Calculated properties

With PBEsol ΔSCF on r²SCAN+rVV10 geometries, we obtain for a surface Zr atom (bonded to 6 O, and to F of the adsorbate; 1.6 Å below the adsorbate-free surface's top heavy atom; one of 2 alike) beside reacted ClF3 (split into ClF (on O and Zr) and 2 × F (on Zr)) on bare m-ZrO<sub>2</sub>(-111) surface (surface coverage 0.75 nm⁻²) (remark: its lab check passed, but had no case like this; other products may be lower; less sure for a transition metal in a compound) a Zr 3d5/2 BE shift from the substrate signal of 0.05 eV.